Formula & Symmetry & System & Functional & Remark & Result & experiment \\
\hline
Pd$_3$Sn & Pmmn & lattice fixed to that of Ag$_3$Sn & r²SCAN & - & electronic density of states near the Fermi level (within about 0.2 eV) 0.428 states/eV per atom & - \\
Co$_6$In$_2$CN & Fm-3m & - & WC & - & electronic density of states near the Fermi level (within about 0.4 eV) 0.851 states/eV per atom; spin polarization P close to the Fermi level -22.61 %; largest local spin magnetic moment μ$_{spin}$ 0.786 μ_B & - \\
Li$_2$YAlSeS$_3$ & Pm & - & GGA-PBEsol & - & direction-averaged hole mass m$_h$ (harmonic mean) 0.458 m_e; Hill shear modulus 34.32 GPa; aggregate Young's modulus Y (VRH) 84.87 GPa; Poisson's ratio (Voigt–Reuss–Hill average) 0.236; longitudinal acoustic velocity (polycrystalline average) 5.374 km/s & - \\
BiSbV$_2$O$_8$ & P2 & (100) in-plane biaxial strain of +3% & HISS+SOC & - & calculated smallest direct gap 3.893 eV & - \\
NiZn$_3$ & I4/mmm & lattice fixed to that of NiAu$_3$ & DFT-LDA & - & net spin moment 0.00 μ_B/atom & - \\
Mg$_4$SiGeO$_8$ & F-43m & - & DFT-LDA & doubtful: it includes the strain energy of another functional's geometry & formation energy per atom -2.95 eV per atom & - \\
Mo2SiC & Imm2 & - & GGA-PBEsol & - & V/N 11.8 Å3/atom & - \\
CaYIr$_4$ & F-43m & (001) in-plane biaxial strain of +3% & WC & - & electronic density of states near the Fermi level (within about 0.2 eV) 0.911 states/eV per atom; energy relative to the unstrained structure 24.00 meV per atom; mean in-plane stress σ$_∥$ (positive = tensile) 7.122 GPa & - \\
Mg4ZnSn & P4/mmm & - & r²SCAN & - & V/N 24.0 Å3/atom & - \\
CdHg$_2$ZnS$_4$ & Cm & - & Stillinger-Weber (force field) & - & frequency of the lowest Γ-point optical mode (negative values denote imaginary frequencies) 62.28 cm⁻¹ & - \\
Ag$_2$Au$_3$Zn & P4/mmm & - & GGA-PBEsol & - & V/N 16.3 Å3/atom & - \\
CdS & R3m & - & r²SCAN & - & frequency of the lowest Γ-point optical mode (negative values denote imaginary frequencies) 25.62 cm⁻¹; direction-averaged optical dielectric constant 5.465; mean long-wavelength refractive index 2.338 & CdS (hexagonal, P63mc): electronic permittivity = 5.3 (298 K); CdS (wurtzite, P63mc): refractive index = 2.529 \\
In2AlBP4 & Amm2 & - & HSE & - & formation energy per atom -0.21 eV per atom & - \\
Ag$_2$SrCdCl$_6$ & R3 & - & MS1 & - & conduction-band effective mass 0.39 m_e & - \\
La$_4$IrIn$_3$ & Pmm2 & - & DFT-LDA & - & electronic density of states near the Fermi level (within about 0.2 eV) 1.074 states/eV per atom & - \\
Fr5CuO2Po & P4/mmm & - & LDA+U & - & calculated smallest direct gap 0.336 eV & - \\